Compound; Space group; Case; Method; Remark; Result
hydroxylated α-cristobalite SiO2(101) (single silanols, 4.9 OH/nm²); -; "band of the bend of OH bonded to Si (mixed with the Si-O stretch of OH bonded to Si; 2 modes per cell) at the reacting site after the step O-MoCl4* + H2O → O-MoCl3(OH)* + HCl (earlier: MoCl5 binds at O-H and loses Cl as HCl), 1.6 nm² cell"; rev-vdW-DF2; "not checked against measurements; the product may have lower forms"; integrated IR absorption intensity per cell, polarised along the surface normal 120 km/mol
As vacancy with added NH near the interface of Al2O3 on As-terminated In0.5Ga0.5As(001); -; 1.1 Å into the In0.5Ga0.5As from interface 1, the upper As-terminated (001) face of In0.5Ga0.5As against Al2O3; TASK; "one site in one model; shallow levels aren't counted"; equilibrium defect charge state across the full band gap of In0.5Ga0.5As 1 e
4H-SiC; P63mc; P on C's site next to interstitial C, on the hexagonal site of C, net spin 0 μB at charge +3 and 1 μB at charge +2, in a metastable form at charge +2; HSE06 + one-dimensional multiphonon theory; "it has rearranged away from the named sites; the pair isn't bound at some charges; the repulsion is overstated; depends on where the coupling is taken; such values missed their lab check badly, and real capture can be far faster"; "direct multiphonon hole capture cross-section at 300 K, charge state +2 1.4e-22 cm²; direct multiphonon hole capture cross-section at 150 K, charge state +2 2.8e-24 cm²; direct multiphonon hole capture cross-section at 450 K, charge state +2 1.4e-21 cm²; Cp (300 K, direct multiphonon capture, defect charge q = +2 before capture) 1.3e-15 cm³/s; local Arrhenius activation energy of the cross-section for capturing a hole at charge +2, near 300 K 0.15 eV"
TiSi2 (titanium disilicide); Fddd, No. 70; chlorine atoms randomly occupying silicon lattice sites, 6.2 per 100 lattice sites, or 9% of the Si sites; PBEsol; -; "crystallographic density Dx 4.16 g cm⁻³; volume change relative to the perfect crystal with the same number of lattice sites (uncertainty at least 0.5 percentage points) 1.7 %"
F_O at the (100) twin boundary in monoclinic HfO2; -; charge +1, one solute atom per 1.10 nm²; r²SCAN; "not checked against measurements; no finite-size charge correction"; min E_seg vs. substitutional solute in bulk HfO2 (E_seg < 0: segregation favored) -0.02 eV
Ir(111) (clean surface); -; "C atom (bonded to 3 H and N; one of 4 alike) of intact adsorbed W(NtBu)2(NMe2)2, coverage 0.63 per nm²"; RPBE ΔSCF on r²SCAN+rVV10 geometries; not checked against measurements; core-level C 1s binding-energy shift (relative to C bonded to 3 H and N in gaseous W(NtBu)2(NMe2)2, after adding the adsorbate-free surface's work function) -0.54 eV
TiN(111), with a full layer of NH in the places of the next N; -; "surface N atom (bonded to H and 3 Ti, and to Ti of the adsorbate; 0.1 Å above the adsorbate-free surface's top heavy atom; one of 2 alike) beside the adsorbed product of the step N-TiCl3* + H → N-TiCl2* + HCl (earlier: TiCl4 binds at N-H and loses Cl as HCl), coverage 1.08 per nm²"; PBEsol ΔSCF on r²SCAN+rVV10 geometries; "its lab check passed, but had no case like this; an idealized termination; the product may have lower forms"; "N 1s core-level binding energy (CLBE, Fermi-level reference, aligned to one measured peak) 397.27 eV; nitrogen 1s core-electron binding energy shift (ΔCEBE) from the same level in the substrate -0.16 eV"
glassy Ga2O3; -; "O atom (bonded to 3 Ga; 2.65 Å from the defect) at an O vacancy holding one H (charge -1; as H on metal; the missing O was bonded to 3 Ga; nearest metals Ga at 1.9 Å, Ga at 1.9 Å, Ga at 2.0 Å, Ga at 2.6 Å and Ga at 3.2 Å)"; r²SCAN; "not checked against measurements; a learned potential made the glass; metals trap two of the electrons; without the cell's charged background, about 0.2 eV higher per unit of positive charge; with the core hole its sign may differ"; "initial-state O 1s core-level binding energy shift relative to the O average in the defect-free film 0.40 eV; initial-state O 1s core-level binding energy shift relative to the same atom in the defect-free structure -0.28 eV"
diamond (carbon); -; complex of interstitial H and substitutional Be (H_i–Be_C), charge 0, spin 1/2, about Cs symmetry, nucleus: C with 3 C at 1.50 to 1.51 Å, 1 H at 1.65 Å and 1 Be at 1.80 Å, with the most spin; r²SCAN on HSE06 geometries; "probably depends on the cell's size; in a test radical the isotropic part was over 25% off the all-electron value"; "A_iso(¹³C) 53.3 MHz; dipolar part of the ¹³C hyperfine interaction, (A∥ − A_iso)/2 27.1 MHz"
HfSiO4 (hafnium(IV) silicate); I4_1/amd, No. 141; Fe-for-Hf substitution (Fe_Hf), charge 0, spin 3, about C1 symmetry, nucleus: O with 1 Si at 1.63 Å, 1 Fe at 1.99 Å and 1 Hf at 2.23 Å, 1.99 Å from the atom with the most spin, mean of 2 alike; r²SCAN on HSE06 geometries; "the ground state is unsure; the sign means little, as η is near 1"; oxygen-17 quadrupole coupling constant (QCC) 3.01 MHz
amorphous InGaZnO4 cooled from the melt at 270 K/ps; -; "O atom (of a hydroxyl; neighbours In at 2.16 Å (which has 6 O), In at 2.25 Å (6 O), Zn at 2.26 Å (5 O), Zn at 2.45 Å (5 O); H at 0.969 Å; 0.97 Å from the defect) at interstitial H (charge +1; as a hydroxyl; nearest metals In at 2.5 Å, Zn at 2.5 Å, Zn at 2.7 Å, Zn at 2.7 Å and In at 2.7 Å), 1 eV broadening, energy scale calibrated to ZnO's measured peak"; r²SCAN with half a core hole; "such values missed their lab check; a learned potential made the glass"; "X-ray absorption onset E_onset at the O K edge (0.25 Mb criterion) 533.37 eV; centre of gravity of the oxygen K-edge X-ray absorption spectrum over 528–548 eV 540.13 eV; position of the 1st of 3 absorption peaks at the O K edge 535.8 eV; position of the 2nd of 3 oxygen K-edge absorption peaks 542.6 eV; O K-edge absorption peak energy (3rd of 3 peaks) 546.9 eV"
zincblende SiGe; -; Au-for-Si substitution (Au_Si), an ordered alloy, in its lowest form at each charge; HSE06; "the spin is unsure; not checked against measurements"; "lowest principal value of the elastic dipole tensor for q = -1, EF = E_VBM (positive = expansive) -6.1 eV; intermediate principal value of the elastic dipole tensor (positive = expansive) for charge state -1, Fermi level at the VBM 7.1 eV; largest principal value of the elastic dipole tensor in charge state -1 with the Fermi level at the VBM (positive for lattice expansion) 7.1 eV"